DFT results

Within r2SCAN, Ni substituting for Zr in ZrGeO4 (space group I41/a) (1 in 4) is found to have a substitution energy of 11.8 eV.
Within MS1, a Ni atom occupying a Cu lattice site in tetragonal Sc₂Rh₅CuB₂ (space group No. 127) (1 in 4) (remark: doubtful: it includes the strain energy of another functional's geometry) is found to have a substitution energy of 0.3 eV.
A Sn atom occupying an Al lattice site (next to 1 Al) in monoclinic Ca₅Al₄ (space group No. 12) (1 in 16) was studied in LDA, where its substitution energy equals -1.3 eV.
Within LDA, a N atom occupying an O lattice site in rhombohedral La₃BiO (space group No. 166) (1 in 9) (remark: doubtful: it includes the strain energy of another functional's geometry) is found to have a substitution energy of 2.5 eV.
A Cr atom occupying a Ta lattice site in trigonal Ta₂N (space group No. 162) (1 in 18) was studied in HSE06, where its substitution energy equals 1.8 eV.
Hf substituting for Sc (6-fold site) in Sc2CoSiGe (space group C2/m) (1 in 12) was studied in rev-vdW-DF2 (remark: doubtful: it includes the strain energy of another functional's geometry), where its substitution energy equals 0.3 eV.
A Rh atom occupying a Li lattice site (site 2 of 2) in hexagonal LiO (1 in 16) was studied in PBEsol, where its substitution energy equals 2.0 eV.
A P atom occupying a Bi lattice site in monoclinic Y₄GeBiSe₂ (space group No. 10) (1 in 4) was studied in r2SCAN, where its substitution energy equals -2.0 eV.